formula	symmetry	case	theory	remark	result
lone Zr adatom at a square-microfaceted A step on Ru(0001)	-	-	transition-state theory on RPBE with PBEsol's prefactor	the same calculation in r2SCAN+rVV10 missed its lab check on barriers	per-path rate constant for adatom hopping on the terrace at 25 °C 1.7e+07 s⁻¹; per-path rate constant for adatom hopping on the terrace at 100 °C 1.8e+08 s⁻¹; per-path rate constant for adatom hopping on the terrace at 250 °C 2.7e+09 s⁻¹; per-path rate constant for adatom hopping on the terrace at 400 °C 1.2e+10 s⁻¹
monoclinic hafnium dioxide	-	complex of an O monovacancy and Nb at the Hf position, charge 0, spin 1/2, on the O site with 4 Hf at a mean 2.20 Å, about C1 symmetry, nucleus: Nb with 6 O at 2.04 to 2.24 Å, part of the defect and with the most spin	DFT-HSE06	transition-metal guests' couplings missed their lab check; much of the isotropic part may be the PAW potential's error; the PAW potential put a test molecule's isotropic part far off; the orbital term is left out, and may be large	⁹³Nb isotropic hyperfine coupling constant -174 MHz
amorphous Si3N4 with 4.3 NH2 and 4.3 NH per nm²	-	C atom (in a molecule with no bond to the surface; bonded to 3 H and C) of intact adsorbed EtOH, coverage 0.86 per nm²	r2SCAN on r2SCAN+rVV10 geometries	one small patch, and a learned potential made the glass; the surface is metastable, as it has a lower form	Bader effective charge of carbon in the ground state 0.02 e; QTAIM charge of C in the presence of the core hole, including the hole's charge -1.10 e; core-hole-induced increase in the adsorbate's Bader electron count (overestimates CT) 0.07
H interstitial in amorphous Ga-Zn-O (Ga:Zn = 2:1)	-	Δμ = 0 relative to ½H$_{2}$, E$_{F}$ = CBM, sample 7 with 168 atoms	HSE06 (relaxed in HSE06)	a learned potential made the glass; the activation energy is too high, to judge by measurements	E$_{f}$ + E$_{m}$ (lowest formation energy, long-range migration barrier), q = +1 0.74 eV
Si-site vacancy in the interface region of Al$_{2}$O$_{3}$ on a 4H-SiC(0001) substrate	-	5.9 Å from interface 1 toward the 4H-SiC bulk, Si face (0001) of 4H-SiC in contact with Al$_{2}$O$_{3}$, C-coordinated site, CN = 4	DFT-HSE06	one site in one model; the defect moves or rebonds away from this site; this method missed its lab check	isotropic C$\bar{1}$3 hyperfine coupling of the atom with the largest spin density, charge state 0 62.5 MHz
m-zirconium oxide	-	complex of the H interstitial and Cl at the O position, charge +1, spin 1/2, on the O site with 3 Zr at a mean 2.09 Å, about C1 symmetry, nucleus: Zr with 6 O at 2.11 to 2.27 Å and 1 Cl at 2.44 Å, with the most spin	r2SCAN on HSE06 geometries	not checked against measurements; this charge is never the stable one	⁹¹Zr quadrupole coupling constant C$_{Q}$ -35.5 MHz
niobium metal	Im$\bar{3}$m	sheared along [11$\bar{1}$] on (112), cell otherwise free to relax	RPBE	past the first instability in r2SCAN	true shear stress at a shear strain of 45.5% 11.1 GPa
gaseous Zn(OMe)	-	name: methoxozinc	binary-encounter-Bethe (BEB) theory on G0W0 levels//ωB97X-D3(BJ)	not checked against measurements	electron energy at the peak of the ionisation cross section 86 eV
SiGe oxide etching by acid hydrolysis with H$_{3}$O⁺(aq) (cluster Ge(OH)F$_{2}$-OSiH$_{3}$, Ge-O bond broken)	-	3 additional explicit water molecules, 1 M etchant, associative mechanism	ωB97M-V/SMD//B3LYP-D4	this method missed its lab check; probably too high, as the hydronium must stay beside the bond	ΔG(INT3, adduct) vs. separated reactants at 25 °C 33.6 kJ/mol; G$_{rel}$ of the 4th TS (Ge–O bond-breaking step, 25 °C, separated reactants as reference) 50.9 kJ/mol; relative Gibbs energy of the post-reaction complex (25 °C, separated reactants as zero) 38.1 kJ/mol
AlH(CH$_{3}$)Cl* → AlHCl* + CH$_{3}$* on Al-terminated NiAl(100)	-	-	harmonic transition-state theory on RPBE//rev-vdW-DF2	-	log10 of the rate constant of the forward reaction in s⁻¹ at 200 °C 7.6; log10 of the rate constant of the forward reaction in s⁻¹ at 300 °C 8.4; log10 of the rate constant of the forward reaction in s⁻¹ at 400 °C 9.0; log₁₀(k_−1/s⁻¹), reverse step, per site with θ = 1 for each reacting adsorbate, T = 300 °C 5.2; log10 of the reaction probability per gas-surface collision at 300 °C 0.0
9.8 Br atoms nm⁻² on initially bare Si$_{0.5}$Ge$_{0.5}$(100) with p(2×2) buckled dimers	-	cell area 1.23 nm²	rev-vdW-DF2//r2SCAN+rVV10	a rebuilt layer, which a real surface needn't reach; one random arrangement of the alloy; r2SCAN+rVV10 missed its lab check on level shifts	ΔE$_{vac}$ vs. the unmodified surface (referenced to the potential deep in the slab) 0.44 eV
Zn at an Ta site in a-Ru$_{50}$Ta$_{50}$	-	averaged over sites	DFT-r2SCAN	not checked against measurements; a learned potential made the glass; only 2 sites gave a value	substitutional defect formation energy (bulk Zn and bulk Ta reservoirs) 0.59 eV